Computed values

Compound; Case; Functional; Remark; Result
4H-SiC; Fe(Si) defect, h configuration on the Si sublattice, M(q = 0) = 4 μ_B, M(q = -1) = 5 μ_B; HISS; such values missed their lab check; "vertical optical emission energy, conduction band to defect, charge 0 before capture 2.35 eV; vertical photoionization energy for electron emission from charge state -1 2.99 eV; vertical emission energy for recombination of a valence band hole with the defect in charge state -1 0.69 eV; E_abs for hole photoemission to the valence band from q = 0 (vertical) 1.33 eV"
near-interfacial V_O in an amorphous La2O3/HfO2 bilayer, both layers amorphous; distance to interface 1 = 3.2 Å, in a-HfO2, Hf coordination number 4; TASK; "one site in one model; shallow levels aren't counted; the defect moves or rebonds away from this site; a lower structure may be missing"; "stable defect charge at EF − EV = 0, with EV that of a-La2O3 2 e; q at EF = E_CBM of amorphous La2O3 0.00 e"
clean Si(100)-p(2×2) surface with asymmetric dimers; "surface Si atom (bonded to 3 Si, and to Si of the adsorbate; 0.4 Å below the adsorbate-free surface's top heavy atom) beside reacted SiH2(NEt2)2 (split into C4H12NSi (on Si) and C4H10N (on Si)), adsorption density 0.42 nm⁻²"; r²SCAN+rVV10; other products may be lower; "shortest Si–Si bond 2.35 Å; longest Si–Si bond length 2.39 Å; surface–adsorbate Si–Si bond distance 2.32 Å"
gas-phase ligand exchange Co(acac)2 + Si2H6 → CoH(acac) + CH3C(O)CHC(CH3)OSiH2SiH3; acac: acetylacetonate; ωB97M-V//ωB97X-D3(BJ); -; "Eckart tunnelling correction κ for the highest-energy TS at 100 °C 1; Eckart tunnelling correction κ for the highest-energy TS at 200 °C 1; Eckart tunnelling correction κ for the highest-energy TS at 300 °C 1; Eckart tunnelling correction κ for the highest-energy TS at 400 °C 1"
amorphous In-Ga-Zn-O (In:Ga:Zn = 3:1:2); "O atom (bonded to 2 In, 1 Ga and 1 Zn; 3.25 Å from the defect) at interstitial H (charge -1; as a hydroxyl; nearest metals Zn at 2.6 Å, In at 2.8 Å, Ga at 2.8 Å, In at 2.8 Å and Zn at 2.9 Å)"; HSE06 on r²SCAN geometries; "such values missed their lab check; a learned potential made the glass; it may ionize in a larger cell; metals trap two of the electrons, and in HSE06 such forms are almost never as stable as charge +1"; ¹⁷O quadrupolar coupling constant C_Q 1.09 MHz
amorphous GaZnO_x (Ga/Zn = 1/1); "O atom (neighbours Ga at 1.85 Å (which has 3 O), Ga at 1.88 Å (4 O), Zn at 1.92 Å (3 O); 2.8 Å from the defect) at an O vacancy (charge 0; the missing O was bonded to 2 Ga and 2 Zn; nearest metals Zn at 1.7 Å, Ga at 1.8 Å, Ga at 1.8 Å, Zn at 2.6 Å and Zn at 3.1 Å), 1 eV line broadening, absolute energy scale set by the measured peak of ZnO"; LAK with a full core hole on r²SCAN geometries; "such values missed their lab check; a learned potential made the glass"; "O K-edge onset energy (σ = 0.25 Mb) 532.35 eV; centre of gravity of the oxygen K-edge X-ray absorption spectrum over 528–548 eV 538.79 eV; E_peak (O K-edge XAS, peak 1 of 3) 533.5 eV; hν at the 2nd of 3 O K-edge absorption maxima 537.1 eV; O K-edge XAS peak energy E_peak (3rd of 3) 546.3 eV"
the gas-phase ligand exchange PtH2(MeCp)(CH3) + AlH3 → PtH3(MeCp) + AlH2(CH3); -; transition-state theory with Eckart tunneling on ωB97M-V//ωB97X-D3(BJ); "not checked against measurements; part of the path wasn't followed, so the barrier may be higher"; "log₁₀[k∞(100 °C)/(cm³ molec⁻¹ s⁻¹)] -18.0; log₁₀[k∞(200 °C)/(cm³ molec⁻¹ s⁻¹)] -17.0; log₁₀[k∞(300 °C)/(cm³ molec⁻¹ s⁻¹)] -16.4; log₁₀[k∞(400 °C)/(cm³ molec⁻¹ s⁻¹)] -15.9"
(Sc, Mo) co-doped rutile TiO2 with 2 Sc and 1 Mo on Ti sites in 16 formula units; space group Cm, lowest-energy configuration sampled, fully relaxed at zero pressure, a ≤ b in the parent rutile frame; GGA-PBEsol; "not checked against measurements; the rutile cell can't hold a distortion that may lower it; functionals give different space groups"; "lattice parameter along the a axis 4.625 Å; unit-cell dimension b 4.626 Å; cell parameter along the c axis 2.973 Å; cell volume divided by the number of formula units 31.81 Å3; max. cell-angle deviation from 90° 0.3 deg"
clean Au(111); ordered monolayer of the sulfonic acid C8H18O3S (R-SO3H → RSO3* + ½ H2, R = octyl); r²SCAN+rVV10 on rev-vdW-DF2 geometries; "this kind of calculation missed its lab check; without the herringbone reconstruction"; grafting density giving the lowest per-molecule energy (of 3.43, 3.92 and 4.58) 4.58 molecules/nm²
transition state for MoCl5 + Si(OH)(NH2)3 → Mo(OSi(NH2)3)Cl4 + HCl in the gas phase; "doublet path; second reactant: a molecular model of a silanol on nitride; surface modeled: silicon nitride"; ωB97X-D3(BJ); another of the model's groups binds in the highest saddle, which may lie too low; "imag. freq. (abs. value) 517 1/cm; bond length d_Mo–N of the additional bond between the two reacting species 2.23 Å; MBO(Mo–N) for the additional bond between reactants 1 and 2 0.61; Hirshfeld charge of the first reactant fragment -0.22 e"
HCOOH adsorbed on the Ru(10-15) surface precovered with 8.9 × 10^14 O atoms/cm²; 1.35 nm² surface supercell; rev-vdW-DF2; "this method missed its lab check on clean surfaces; an adsorbed state may be short-lived; the search may have missed a lower arrangement of the layer"; adsorption energy penalty vs. the clean surface (positive = weaker binding) 0.34 eV
otherwise H-terminated Ge(110); reaction Ga(C2H5)3(g) → Ga(C2H5)2* + C2H5* (dissociative adsorption) at two bonded surface atoms (bare Ge and bare Ge), surface cell area 1.36 nm²; transition-state theory on r²SCAN+rVV10; "this method missed its lab check on barriers; a lower path may exist"; "log k (base 10, s⁻¹) referenced to the adsorbed state, T = 300 °C 11.2; log k (base 10, s⁻¹) referenced to the adsorbed state, T = 400 °C 11.4; log k (base 10, s⁻¹) referenced to the adsorbed state, T = 500 °C 11.5"
a single In adatom on Cu(100); -; transition-state theory on PBEsol with r²SCAN+rVV10's prefactor; "the same calculation in r2SCAN+rVV10 missed its lab check on barriers; the prefactor is assumed, and may be tenfold off"; "adatom-surface atom exchange rate per path at 25 °C 0.00083 s⁻¹; adatom-surface atom exchange rate per path at 100 °C 1.0 s⁻¹; adatom-surface atom exchange rate per path at 250 °C 3500 s⁻¹; adatom-surface atom exchange rate per path at 400 °C 320000 s⁻¹"
the reaction AlH(iPr-amd)* → Al(iPr-amd)* + H* on Al/Cu-terminated θ-CuAl2(101); iPr-amd: N,N'-diisopropylacetamidinate; harmonic transition-state theory on rev-vdW-DF2; this method missed its lab check on barriers; "log₁₀ of the forward rate constant kf (s⁻¹) at 200 °C 9.2; log₁₀ of the forward rate constant kf (s⁻¹) at 300 °C 9.8; log₁₀ of the forward rate constant kf (s⁻¹) at 400 °C 10.3; log10 of the reverse rate constant in s⁻¹ at 300 °C, per site at unit coverages 9.7"
Al on Si's site near the interface of SiO2 on the polar faces of 4H-SiC; 1.3 Å into the amorphous SiO2 from interface 2, the C face, (000-1), of 4H-SiC against SiO2, at a site bonded to 1 C + 3 O; HSE; "one site in one model; this method missed its lab check"; effective Hubbard correlation energy U of the defect at charge 0 0.24 eV
cleavage of the Si–O bond by H3PO4 in water for the Si(OH)2F-OSiH3 cluster model of SiO2; 4 additional explicit waters, etchant concentration 1 mol/L, associative mechanism, alternative to the lowest-energy path located; ωB97M-V/C-PCM//B3LYP-D4; this method missed its lab check; Gibbs free energy of activation ΔG‡ at 25 °C for the greatest climb from the reactants or any previously reached minimum 70.1 kJ/mol